r2SCAN-D4/SMD//B3LYP-D4 predicts that the aqueous SiH$_2$(OH)-SnH$_3$ + HF$_2$⁻ reaction (Si–Sn cleavage, SiGeSn cluster model) (1 M etchant, 3 more waters treated explicitly, associative channel) (remark: this method missed its lab check) has a Gibbs energy at 25 °C of transition state 5 (2 hydrogen transfers) with respect to the infinitely separated reactants of -6.2 kJ mol⁻¹ and a Gibbs free energy of the product complex relative to the separated reactants at 25 °C of -82.1 kJ mol⁻¹.